Relaxed structures from a DFT study of the reaction Si2H6* → SiH3SiH2* + H* on Ni/Si-terminated NiSi(111) precovered with 1.9 Me-amd per nm²

They can include metastable forms and reference structures, such as a clean host or a free molecule. Learned potentials proposed many of the starting structures, and made any amorphous part.

A slab (C12H27N6Ni56Si64), relaxed in rev-vdW-DF2 with the first 68 atoms held:
165
Lattice="12.7812 0 0 -2.3901 12.0786 0 0 0 25" pbc="T T F"
Si 12.391 1.375 6
Si 5.402 4.395 6
Si 11.195 7.415 6
Si 4.207 10.434 6
Ni 7.761 0.351 6.214
Ni 0.773 3.371 6.214
Ni 6.566 6.391 6.214
Ni -0.422 9.41 6.214
Si 2.795 2.331 6.349
Si 8.588 5.351 6.349
Si 1.6 8.37 6.349
Si 7.393 11.39 6.349
Si 8.068 2.721 6.425
Si 1.08 5.741 6.425
Si 6.873 8.76 6.425
Si -0.115 11.78 6.425
Ni 10.09 1.681 6.56
Ni 3.102 4.701 6.56
Ni 8.895 7.721 6.56
Ni 1.907 10.74 6.56
Si 5.46 0.657 6.774
Si 11.253 3.677 6.774
Si 4.265 6.697 6.774
Si 10.058 9.716 6.774
Ni 4.741 2.824 7.511
Ni 10.534 5.844 7.511
Ni 3.546 8.863 7.511
Ni 9.339 11.883 7.511
Ni 1.213 1.257 7.78
Ni 7.007 4.277 7.78
Ni 0.018 7.296 7.78
Ni 5.811 10.316 7.78
Si 7.483 0.404 8.517
Si 0.494 3.424 8.517
Si 6.288 6.443 8.517
Si -0.701 9.463 8.517
Ni 8.646 2.4 8.731
Ni 1.658 5.42 8.731
Ni 7.451 8.439 8.731
Ni 0.463 11.459 8.731
Si 10.668 1.36 8.866
Si 3.16 1.75 8.942
Si 3.68 4.379 8.866
Si 8.953 4.77 8.942
Si 9.473 7.399 8.866
Si 1.965 7.789 8.942
Si 2.485 10.419 8.866
Si 7.758 10.809 8.942
Ni 5.182 0.71 9.077
Ni 10.975 3.73 9.077
Ni 3.987 6.749 9.077
Ni 9.78 9.769 9.077
Si 6.345 2.706 9.291
Si -0.643 5.725 9.291
Si 5.15 8.745 9.291
Si -1.838 11.765 9.291
Ni -0.167 1.853 10.028
Ni 5.627 4.873 10.028
Ni -1.362 7.892 10.028
Ni 4.432 10.912 10.028
Ni 9.087 0.286 10.296
Ni 2.099 3.305 10.296
Ni 7.892 6.325 10.296
Ni 0.903 9.345 10.296
Si 8.368 2.453 11.033
Si 1.38 5.472 11.033
Si 7.173 8.492 11.033
Si 0.185 11.512 11.033
Ni 3.734 1.438 11.248
Ni 9.517 4.439 11.22
Ni 2.542 7.485 11.243
Ni 8.347 10.511 11.246
Si 5.751 0.386 11.401
Si 11.494 3.354 11.426
Si 4.559 6.414 11.412
Si 10.317 9.412 11.404
Si 11.041 0.761 11.481
Ni 6.035 2.745 11.54
Si 4.032 3.808 11.483
Si 9.841 6.777 11.469
Si 2.833 9.865 11.479
Ni -0.912 5.715 11.569
Ni 4.855 8.79 11.602
Ni -2.113 11.773 11.585
Si 1.463 1.707 11.724
Si 0.266 7.747 11.71
Si 6.079 10.75 11.705
Si 7.229 4.742 11.795
Ni 6.498 6.913 12.55
Ni 7.641 0.885 12.644
Ni 0.631 3.885 12.573
Ni -0.572 9.946 12.587
Ni 2.934 5.379 12.832
Ni 8.758 8.304 12.847
Ni 9.926 2.245 12.89
Ni 1.818 11.462 12.894
Si 3.373 1.404 13.633
Si 9.197 4.323 13.602
Si 2.173 7.433 13.631
Si 8.003 10.336 13.647
Ni 11.521 0.321 13.733
Ni 4.503 3.477 13.74
Ni 10.421 6.371 13.689
Ni 3.257 9.498 13.731
Si 6.603 2.56 13.797
Ni -0.116 7.698 13.848
Ni 5.651 10.457 13.82
Ni 1.051 1.647 13.862
Ni 6.862 4.745 14.011
Si -0.189 5.494 14.002
Si 4.878 5.839 14.007
Si 5.123 8.269 13.99
Si 10.661 8.69 14.024
Si -1.475 11.523 14.044
Si 11.823 2.656 14.075
Si 3.815 11.77 14.073
Si 9.216 0.383 14.213
Si 2.252 3.651 14.2
Si 8.202 6.546 14.224
Si 1.041 9.729 14.207
N 11.864 3.524 15.634
N 10.742 9.425 15.631
N 1.493 3.956 15.747
C 0.159 4.564 15.721
C -1.074 10.56 15.741
N 0.318 10.072 15.771
N 6.337 0.295 15.851
N 8.707 0.523 15.99
H 1.895 11.959 15.969
H 9.909 2.974 16.134
H 10.743 0.232 16.332
H 10.216 4.7 16.329
H 8.839 9.971 16.447
C 7.46 0.586 16.524
C 10.673 3.699 16.451
H 9.237 8.24 16.46
C 5.058 0.376 16.572
C 9.668 9.247 16.59
H 4.755 1.426 16.721
H 2.882 2.835 16.835
H -0.939 6.122 16.784
H 1.736 8.947 16.829
H 1.769 0.226 16.906
C 9.835 0.399 16.932
C -0.018 5.531 16.89
H 0.83 6.232 16.882
C -1.349 11.48 16.927
H -2.352 11.924 16.854
C 1.959 3.408 17.012
C 0.761 9.428 17.002
H 0.046 8.649 17.329
H 9.999 1.306 17.53
H 1.208 2.726 17.453
H 10.889 3.542 17.523
H 2.72 11.94 17.543
H 10.031 9.326 17.626
H 7.304 11.617 17.604
H 2.192 4.198 17.747
H 0.884 10.153 17.826
H -0.039 5.018 17.866
H -1.265 10.967 17.899
C 7.335 1.001 17.968
H 6.444 1.622 18.114
H 8.204 1.578 18.294
H 7.242 0.123 18.631
